{"formula": "Co4PdNi", "sg": "P-6m2, #187", "case": "(11-20) surface, 5.1 Å thick", "xc": "PBEsol", "remark": "doubtful", "spin polarization around the Fermi energy [%]": -76.36}
{"formula": "Co3PtCu5", "sg": "Fmm2, #42", "xc": "r2SCAN", "spin polarization around the Fermi energy [%]": -61.48, "max. atomic spin moment ms [μ_B]": 1.991, "ΔE_mix vs. I4/mmm Co4Cu5 and I4/mmm Pt4Cu5 [meV atom⁻¹]": -23.40}
{"formula": "Pd4Ni", "sg": "I4/mmm", "case": "(001) surface, 9.3 Å film", "xc": "r2SCAN", "spin polarization around the Fermi energy [%]": -47.10}
{"formula": "ScCoCuSn", "sg": "F-43m", "case": "neutral Co-on-Cu antisite, 32-atom cell", "xc": "HSE06", "spin polarization around the Fermi energy [%]": -28.03, "net spin magnetisation per cell [μ_B]": 14.74, "max. atomic spin moment ms [μ_B]": 1.885}
{"formula": "ordered Sn0.25Si0.25Ge0.5", "sg": "P3m1, #156", "case": "Mn atom occupying a Si lattice site (next to 1 Ge and 3 Si), 1 out of 8", "xc": "PBEsol", "spin polarization around the Fermi energy [%]": -4.34, "net spin magnetisation per cell [μ_B]": 3.912, "max. atomic spin moment ms [μ_B]": 3.203}
{"formula": "Fr2CuF6", "sg": "Fm-3m, #225", "case": "O atom occupying a F lattice site, 1 out of 24", "xc": "PBEsol", "spin polarization around the Fermi energy [%]": 87.19, "net spin magnetisation per cell [μ_B]": 3, "max. atomic spin moment ms [μ_B]": 0.835}
{"formula": "Ti2V2C3", "sg": "C2/m, #12", "case": "(001) surface, 14.8 Å thick", "xc": "r2SCAN", "spin polarization around the Fermi energy [%]": 10.56, "max. atomic spin moment ms [μ_B]": 0.987}
{"formula": "FePd3Cu", "sg": "Cmcm, #63", "case": "(100) surface, 3.9 Å thick", "xc": "PBEsol", "remark": "doubtful", "spin polarization around the Fermi energy [%]": -53.87}
{"formula": "MnFePd2Ni4", "sg": "P4/mmm, #123", "case": "with +0.5% equibiaxial strain applied parallel to (001)", "xc": "r2SCAN", "remark": "doubtful: the average over energy may be far from the value at the Fermi level itself, and can even change the other way", "spin polarization around the Fermi energy [%]": -44.76}
{"formula": "Fe2CoNi3", "sg": "Cmmm, #65", "case": "(010) surface, 5.2 Å thick", "xc": "PBEsol", "remark": "doubtful", "spin polarization around the Fermi energy [%]": -62.78}
{"formula": "Zr2MnRh", "sg": "P4/mmm", "case": "(110) surface, 6.8 Å film", "xc": "r2SCAN", "spin polarization around the Fermi energy [%]": -38.62, "max. atomic spin moment ms [μ_B]": 3.547}
{"formula": "VSe5", "sg": "Cmcm", "xc": "r2SCAN+D3(BJ)", "spin polarization around the Fermi energy [%]": 42.31, "max. atomic spin moment ms [μ_B]": 1.285}
{"formula": "Ir2Ni10CuAu3", "sg": "Pmmm, #47", "xc": "r2SCAN", "remark": "doubtful", "spin polarization around the Fermi energy [%]": -54.51, "max. atomic spin moment ms [μ_B]": 0.790}
{"formula": "Ti3VN4", "sg": "Pm-3m", "xc": "r2SCAN", "spin polarization around the Fermi energy [%]": 23.74, "max. atomic spin moment ms [μ_B]": 1.613, "Hill-averaged Poisson ratio": 0.233, "longitudinal wave velocity of the polycrystalline aggregate [km/s]": 9.790, "S-wave velocity of the polycrystalline material [km/s]": 5.779, "ΘD (elastic) [K]": 902.4}
{"formula": "TaVSn2Se8", "sg": "P-1", "xc": "MS-B86bl", "spin polarization around the Fermi energy [%]": 31.16, "max. atomic spin moment ms [μ_B]": 1.745}
{"formula": "Co5Ni", "sg": "P-62m, #189", "case": "(10-10) surface, 7.4 Å thick", "xc": "r2SCAN", "remark": "doubtful", "spin polarization around the Fermi energy [%]": -53.95}
{"formula": "Ni2CuAl", "sg": "R-3m, #166", "case": "Ag atom occupying a Ni lattice site (next to 3 Al and 9 Ni), Ag doping level: 25%", "xc": "r2SCAN", "spin polarization around the Fermi energy [%]": -41.55, "net spin magnetisation per cell [μ_B]": 1.381, "max. atomic spin moment ms [μ_B]": 0.815}
{"formula": "MnPt2Zn8", "sg": "Immm, #71", "case": "(010) surface, 10.5 Å thick", "xc": "HSE06", "remark": "not the ground state; doubtful", "spin polarization around the Fermi energy [%]": 0.77}
{"formula": "ThCr2Si2-type LaCo2P2", "sg": "I4/mmm, #139", "case": "Ni atom occupying a Co lattice site, Ni doping level: 25%", "xc": "PBEsol", "remark": "doubtful: the average over energy may be far from the value at the Fermi level itself, and can even change the other way", "spin polarization around the Fermi energy [%]": 3.29}
{"formula": "Heusler DyAu2In", "case": "(110) surface, 4.9 Å thick", "xc": "HSE06", "spin polarization around the Fermi energy [%]": 12.92, "max. atomic spin moment ms [μ_B]": 5.043}
{"formula": "FePt2Ga", "sg": "I4/mmm, #139", "case": "(100) surface, 3.9 Å thick", "xc": "PBEsol", "remark": "doubtful", "spin polarization around the Fermi energy [%]": -52.50}
{"formula": "Y4FeZn3", "sg": "P4/mmm, #123", "case": "Mg atom occupying a Zn lattice site (14-fold site), 1 out of 12", "xc": "r2SCAN", "spin polarization around the Fermi energy [%]": -17.17}
{"formula": "niobium(IV) selenide", "sg": "P63/mmc, #194", "case": "Co atom occupying a Nb lattice site (site 2 of 2), 1 out of 12", "xc": "r2SCAN+rVV10", "spin polarization around the Fermi energy [%]": 2.11, "max. atomic spin moment ms [μ_B]": 1.715}
{"formula": "L21 MnRh2Al", "case": "(110) surface, 4.2 Å thick", "xc": "MVS", "remark": "doubtful", "spin polarization around the Fermi energy [%]": 22.66}
{"formula": "Ti2CrIr2CoGa2", "sg": "P-4m2, #115", "case": "vanadium atom occupying a Cr lattice site, 1 out of 4", "xc": "r2SCAN", "remark": "doubtful", "spin polarization around the Fermi energy [%]": 6.81, "net spin magnetisation per cell [μ_B]": 17.15}
{"formula": "CeRh2Ge2", "sg": "I4/mmm, #139", "case": "(100) surface, 8.2 Å thick", "xc": "PBEsol", "remark": "doubtful", "spin polarization around the Fermi energy [%]": 59.35}
{"formula": "UCu2P2", "sg": "P-3m1, #164", "case": "(11-20) surface, 5.8 Å thick", "xc": "PBEsol", "spin polarization around the Fermi energy [%]": 96.21}
{"formula": "Hf2Au3Cu", "case": "(110)-oriented film, ~7 Å thick, outermost Au replaced by Hg", "xc": "HSE06", "remark": "doubtful: the run may have ended in a false, metastable or unconverged electronic or spin state", "spin polarization around the Fermi energy [%]": -17.54, "max. atomic spin moment ms [μ_B]": 0.481}
{"formula": "L12 MnPt3", "case": "Ti atom occupying a Mn lattice site, 1 out of 8", "xc": "PBEsol", "spin polarization around the Fermi energy [%]": 33.42, "net spin magnetisation per cell [μ_B]": 29.33, "max. atomic spin moment ms [μ_B]": 3.782}
{"formula": "LaCoC", "sg": "P42/mmc, #131", "case": "Gd atom occupying a La lattice site, 1 out of 8", "xc": "HSE06", "spin polarization around the Fermi energy [%]": -1.54, "max. atomic spin moment ms [μ_B]": 6.971}
{"formula": "TiBiSe2", "sg": "P-6m2, #187", "case": "(11-20) surface, 3.5 Å thick", "xc": "PBEsol", "remark": "doubtful", "spin polarization around the Fermi energy [%]": 4.42}
{"formula": "PrCu9Cd2", "sg": "P4/mbm", "xc": "PBEsol", "spin polarization around the Fermi energy [%]": 54.78, "max. atomic spin moment ms [μ_B]": 2.050}